formula & space group & case & functional & remark & result \\
\hline
ordered TiGa₀.₅Al₁.₅ & Cmmm & - & LDA & - & N(E) within ~0.2 eV of EF 0.424 states/eV per atom \\
delafossite CoPtO₂ & - & (101̄0) in-plane biaxial strain of +3% & r²SCAN & doubtful: the average over energy may be far from the value at the Fermi level itself, and can even change the other way & N(E) within ~0.2 eV of EF 0.174 states/eV per atom \\
ZnCuCa₄ & P4/mmm & in the Ca₄AuZn lattice & PBEsol & - & N(E) within ~0.2 eV of EF 0.957 states/eV per atom; intraband plasma frequency ωp (isotropic average) 4.181 eV; ab-plane unscreened plasma frequency 4.116 eV; c-axis unscreened plasma energy 4.309 eV; ρ0λ averaged over transport directions 14.73 10⁻¹⁶ Ω m²; basal-plane ρλ 14.61 10⁻¹⁶ Ω m² \\
AlZnTa & P4/nmm & - & optB86b-vdW & - & N(E) within ~0.2 eV of EF 0.485 states/eV per atom \\
PtFe₂ & Cmmm & - & vdW-DF2 & - & N(E) within ~0.2 eV of EF 1.051 states/eV per atom; electron spin polarization in an energy window around EF -62.35 %; largest local magnetic moment (spin contribution) 2.780 μB \\
ordered Ge₀.₅Si₀.₅ & Iba2 & - & GFN1-xTB (tight binding) & - & N(E) within ~0.2 eV of EF 0.073 states/eV per atom \\
V₂Se & P4/nmm & in the V₂Te lattice & LDA (VWN) & - & N(E) within ~0.2 eV of EF 0.886 states/eV per atom \\
ordered W₂.₅Mo₀.₅Si & P4̄m2 & in the V₅MoSi₂ lattice & HSE06 & - & N(E) within ~0.2 eV of EF 0.271 states/eV per atom \\
Al₂Cu & Cmmm & - & LDA & - & N(E) within ~0.2 eV of EF 0.347 states/eV per atom \\
AuCu₅ & C2/m & - & r²SCAN & - & N(E) within ~0.2 eV of EF 0.282 states/eV per atom \\
Al₂Ru₂La & I4/mmm & in the LaRu₂Ga₂ lattice & r2SCAN+SOC & - & N(E) within ~0.2 eV of EF 0.536 states/eV per atom \\
TaBaN₂ & R3̄m & - & PBEsol & - & N(E) within ~0.2 eV of EF 0.337 states/eV per atom; avg. Fermi velocity vF 6.294 10⁵ m/s; Voigt–Reuss–Hill shear modulus 123.8 GPa; E_VRH 302.4 GPa; C11 351.7 GPa; C12 94.43 GPa \\
Ag₄Au₃ & Immm & +3.6% [010] uniaxial strain & HSEsol & - & N(E) within ~0.2 eV of EF 0.206 states/eV per atom; energy difference ΔE with respect to the unstrained lattice 4.194 meV/atom; uniaxial tensile stress (negative in compression) 2.360 GPa \\
Cu₃La₄Ge & Pmm2 & (001) in-plane biaxial strain of +1.6% & MS-B86bl & - & N(E) within ~0.2 eV of EF 1.068 states/eV per atom \\
AlLiIrZr & F4̄3m & - & HSE12s & - & N(E) within ~0.2 eV of EF 0.858 states/eV per atom; avg. Fermi velocity vF 2.784 10⁵ m/s; Voigt–Reuss–Hill shear modulus 68.88 GPa; E_VRH 179.4 GPa; C11 220.8 GPa; C12 116.1 GPa \\
Ti₃Y & Cmcm & - & r2SCAN+SOC & - & N(E) within ~0.2 eV of EF 0.938 states/eV per atom \\